Calculated properties

Task: estimate the BEEF-vdW on rev-vdW-DF2 geometries result for an ordered monolayer of the carboxylic acid C5H10O2 (R-COOH → RCOO* + ½ H2, R = butyl) on clean Cu(111) single-crystal surface (molecular coverage 5.21 nm⁻², 2 per periodic cell) (remark: this kind of calculation missed its lab check; such changes were mostly too negative).
Answer: work function change upon coating -0.87 eV

Q: What does BEEF-vdW on rev-vdW-DF2 geometries give for an ordered monolayer of the thiol C12H10S (R-SH → RS* + H*, R = biphenyl-4-yl, H* on a surface anion) on clean α-Al2O3(0001) surface (molecular coverage 2.56 nm⁻², 1 per periodic cell) (remark: this kind of calculation missed its lab check; such changes were mostly too negative)?
A: The coating-induced vacuum level shift without band bending is -0.52 eV.

Task: estimate the optB88-vdW on rev-vdW-DF2 geometries result for an ordered monolayer of the thiol C11H24OS (R-SH → RS* + H*, R = 11-hydroxyundecyl, H* on a surface anion) on bare monoclinic HfO2(-111) (2.29 molecules per nm², 1 per cell) (remark: this kind of calculation missed its lab check; such changes were mostly too negative).
Answer: coating-induced vacuum level shift without band bending -1.39 eV

Q: What does BEEF-vdW on rev-vdW-DF2 geometries give for an ordered monolayer of the thiol C12H10S (R-SH → RS* + ½ H2, R = biphenyl-4-yl) on clean W(110) single-crystal surface (molecular coverage 3.54 nm⁻², 1 per periodic cell) (remark: this kind of calculation missed its lab check; such changes were mostly too negative)?
A: The work function change upon coating is -1.38 eV.